vdW-DF3-opt2 gives beta-cristobalite SiO2 (I-42d, No. 122) a calculated bandgap energy of 5.70 eV. In experiments on SiO2 (amorphous, fused silica), the band gap is 9.0 eV (298 K).

r²SCAN predicts that Li substituting for Pb in rock-salt PbTe (Fm-3m) (1 in 16) has a lattice parameter a of 6.493 angstrom, an average nearest-neighbor distance at the 6-coordinate dopant site of 3.189 angstrom and a volume change per atom of -1.910 %.

HSE06 predicts that a neutral Mg-on-Li antisite in LiMgPtSb (F-43m) (32-atom cell) has a density of states within about 0.4 eV of the Fermi energy of 0.189 states/eV per atom.

PBEsol predicts that the (11-20) Co5Pd3 surface (P3m1, No. 156) (t_film = 3.9 Å) has a net spin moment of 1.28 μB/atom.

HSE06 gives a neutral missing Au atom (v_Au) in AuInSb (P3m1, No. 156) (supercell size: 27 atoms, reference: pure elements) (remark: doubtful: it includes the strain energy of another functional's geometry) an energy of formation of 0.32 eV.

SOGGA gives the (11-20) YSc2S3 surface (P-3m1, No. 164) (t_film = 5.6 Å) (remark: doubtful: it includes the strain energy of another functional's geometry) a specific surface energy of 1.17 J/m2.

r²SCAN gives hexagonal YInO3 (P63cm, No. 185) a ΔHf of -2.86 eV/atom.

PBEsol predicts that the (001) NbV2Ga2 surface (C2/m, No. 12) (t_film = 9.7 Å) has a density of states within about 0.2 eV of the Fermi energy of 1.025 states/eV per atom, a near-EF spin polarization of -1.72 % and a maximum local spin moment of 1.038 Bohr magnetons.